MACE-MPA-0 (machine-learned potential) predicts that Hg$_5$CdS$_2$Se$_4$ (P1) has a K$_0$ of 42 GPa.

Stillinger-Weber (force field) gives ordered HgSe$_{0.125}$Te$_{0.875}$ (P$\bar{4}$2m) a K$_0$ of 43 GPa.